Computed values

r²SCAN run on Ta₂Ge (I4/mmm, tetragonal), on the lattice of Ta2Sn (remark: without LO-TO splitting) finished: maximum zone-center phonon frequency (no LO-TO splitting) = 149 cm⁻¹